Calculated properties

PBEsol predicts that SrRh3Ga2 [P6/mmm] has a lowest optical phonon at the zone centre (negative if imaginary) of 56.50 cm⁻¹.

r2SCAN+D3(BJ) gives CdI2-type SiS2 (+1% [11-20] uniaxial strain) a lowest optical phonon at the zone centre (negative if imaginary) of 239.5 cm⁻¹.

N12 predicts that cubic GaCo2Zn [#225] has a lowest optical phonon at the zone centre (negative if imaginary) of 225.1 cm⁻¹.

PBEsol gives tetragonal NiTi2La [#123] a lowest optical phonon at the zone centre (negative if imaginary) of 87.99 cm⁻¹.